crystal & symmetry & functional & ρ [g/cm3] \\
\hline
C$_{32}$H$_{24}$N$_{2}$O$_{14}$Rh$_{2}$ & P$\bar{1}$, No. 2 & r2SCAN+rVV10 & 1.82 \\